Simulation summary

| compound | case | method | remark | result |
|---|---|---|---|---|
| decomposition of chemisorbed or physisorbed CH₃C(O)CHC(CH₂)O to surface-bound CH₂C(O)CHC(CH₂)O and H on Al/Ru-terminated RuAl(110) | - | rev-vdW-DF2 | - | C-H bond length in the transition state (breaking bond) 1.42 Å; modulus of the imaginary harmonic frequency of the transition structure on a rigid slab 690 cm-1; net adsorbate charge at the transition state from Bader analysis -1.78 e; ZPE correction to E_a,fwd -0.16 eV |
| amorphous SiO₂ slab bearing 4.1 OH per square nanometer of surface | band of the Si-O stretch of OH bonded to Si (the 2nd highest in wavenumber of 3 such; 2 modes per cell) at the reacting site before the step O-H* + O-SiMe2(NMe2)* → (O)2SiMe2* + HNMe2 (earlier: SiMe2(NMe2)2 binds at O-H and loses NMe2 as HNMe2), lateral cell size 1.5 nm² | r2SCAN+rVV10 | such values missed their lab check in r2SCAN+rVV10; one small patch, and a learned potential made the glass | harmonic frequency ω of the band's lowest-frequency mode 981 cm-1; ω_harm (highest mode of the band) 999 cm-1 |
| surface step Ti(CH₃)Cl₃* + H* → Ti(CH₃)Cl₂* + HCl* on Si-terminated C54-TiSi₂(111) with 17.6 H per nm² already adsorbed | simulation cell of 1.36 nm² in the surface plane | r2SCAN+rVV10//rev-vdW-DF2 | the same calculation in rev-vdW-DF2 missed its lab check on clean surfaces' barriers; the surface itself rearranges; the layer rearranges into a higher form than its reference, and a lower one may exist; it may split as it lands; the layer has a lower arrangement that the search missed; the barrier may be far too high, as the path may not begin at the reactant's lowest pose; the search may have missed a lower arrangement of the layer; may include a further rebuilding of the surface | transition-state energy relative to the separately adsorbed reactants 3.28 eV |
| otherwise Cl-terminated Ge(001)-(2×1) | reaction GeCl2(g) → GeCl2* (addition to dangling bonds; the Ge atom bridges the two sites) at the two atoms of one dimer (bare Ge and bare Ge), 2.56 nm² slab cell | r2SCAN+rVV10 | not checked against measurements; one of the step's bonds has already formed | adsorption energy before reaction, E(adsorbed) − E(separated) -0.67 eV |